DFT results

With optB88-vdW//rev-vdW-DF2, we obtain for the reaction AlH(Me-amd)* → Al(Me-amd)* + H* on Al/Co-terminated CoAl(110) (Me-amd: N,N'-dimethylacetamidinate) (remark: the same calculation in rev-vdW-DF2 missed its lab check) a barrier height from the adsorbed reactant to the transition state of 0.07 eV. Calculations on substitutional Re on the Hf site (Re_Hf) in m-hafnium oxide (total magnetic moment 1 μB for q = -2 and 0 μB for q = -3, metastable configuration at q = -2) with HSE06 (remark: one charge is never the lowest (negative U); the host also self-traps holes; such values missed their lab check) yield a full width at half maximum of the emission band at 0 K for hole capture at charge -3 of 0.49 eV.